Computed values

[r2SCAN] intermetallic Lu2Co2Al in Immm, (001) face: surface energy = 1.36 J/m²
[r2SCAN] ZrBe8Sn7As12P4 in P1, (010) surface (remark: may be polar): surface energy = 1.00 J/m²
[r2SCAN] intermetallic Sc3Sn in P6_3/mmc, (10-13) face: surface energy = 1.28 J/m²
[r2SCAN] Ga27As25N2 in P1, (010) face: surface energy = 0.86 J/m²
[r2SCAN+rVV10] ordered MgTe0.75S0.25 in Pmn2_1, (110) face: surface energy = 0.47 J/m²
[r2SCAN] Rb3YO3 in C2/m, (11-1) surface: surface energy = 0.28 J/m²
[r2SCAN] Al8In7Zn8SbO32 in C2/m, (021) face: surface energy = 1.07 J/m²
[r2SCAN+rVV10] Ce2SbTe in P4/mmm, (100) face: surface energy = 0.92 J/m²
[r2SCAN] InGa16Al15As32 (indium gallium aluminum arsenide) in I-42m, (211) face: surface energy = 0.94 J/m²
[r2SCAN] TaW7 in P4/mmm, (112) surface: surface energy = 3.49 J/m²
[r2SCAN] ZrPt2In7 in I4/mmm, (118) surface: surface energy = 0.91 J/m²
[r2SCAN] Al2CuAsSe2 in I-4m2, (001) face (remark: may be polar): surface energy = 1.25 J/m²
[r2SCAN] Ti3Zr4HfPb8O24 in I4mm, (105) face: surface energy = 1.00 J/m²
[r2SCAN+rVV10] fluorite-type SrCl2 in Fm-3m, (211) surface: surface energy = 0.45 J/m²
[r2SCAN] ThFe3Al2 in Cmmm, (110) surface: surface energy = 1.63 J/m²
[r2SCAN] Fe6NiGaN2 (iron nickel gallium nitride) in Fm-3m, (111) face: surface energy = 1.63 J/m²
[r2SCAN] Hg2ZnO3 in Cmc21, (001) surface: surface energy = 0.59 J/m²
[r2SCAN] Mg3TiO4 (magnesium titanium oxide) in Pm-3m, (211) face: surface energy = 1.15 J/m²
[r2SCAN+rVV10] Pb2AuI7 (lead gold iodide) in P-1, (1-10) face: surface energy = 0.20 J/m²
[r2SCAN+rVV10] CuTeSe in P2_13, (100) face: surface energy = 0.38 J/m²
[r2SCAN] LaPd2Ge (lanthanum palladium germanide) in Pnma, (101) face: surface energy = 1.06 J/m²
[r2SCAN] Cd15Be8ZrO24 in P1, (101) surface: surface energy = 0.78 J/m²
[PBEsol] Ti6ZnSb (titanium zinc antimonide) in P-6m2, (30-31) face: surface energy = 1.86 J/m²
[r2SCAN+rVV10] intermetallic Zr2Sn in I4/mcm, (112) face: surface energy = 1.72 J/m²